Calculated properties

HSEsol gives a two-dimensional crystal of tin ditelluride an ionization potential of 5.61 eV.

hybrid DFT (HSE06) gives a two-dimensional crystal of cobaltous fluoride an ionization potential of 8.43 eV.